## ZrIrCuIn (F-43m)
HSE03 results
lowest optical phonon at the zone centre (negative if imaginary): 85.42 cm⁻¹

## Na2HgSiS4 (I-42m)
DFT-PBEsol results
lowest optical phonon at the zone centre (negative if imaginary): 44.78 cm⁻¹
mean electronic relative permittivity: 5.062
long-wavelength refractive index (mean over directions): 2.250

## SiBr4 (I-42m)
DFT (LDA) results
lowest optical phonon at the zone centre (negative if imaginary): 40.03 cm⁻¹

## Al5AsInSb5 (P3m1, trigonal), at 3 GPa
PET-OMat-S+D3(BJ) (machine-learned potential) results
lowest optical phonon at the zone centre (negative if imaginary): 27.57 cm⁻¹

## Sr2BiF2 (I4/mmm)
DFT-r2SCAN results
lowest optical phonon at the zone centre (negative if imaginary): 71.26 cm⁻¹

## AgSeTl (Pnma, orthorhombic), -0.8% biaxial strain in the (010) plane
DFT-r2SCAN results
lowest optical phonon at the zone centre (negative if imaginary): 22.44 cm⁻¹

## KNaS2Zn (C2/c, monoclinic)
DFT-PBEsol results
lowest optical phonon at the zone centre (negative if imaginary): 50.53 cm⁻¹
mean electronic relative permittivity: 4.052
long-wavelength refractive index (mean over directions): 2.013

## BiTiZn (I4/mmm, tetragonal), +5.4% shear strain between [110] and [001]
PET-OMat-S (machine-learned potential) results
lowest optical phonon at the zone centre (negative if imaginary): 54.93 cm⁻¹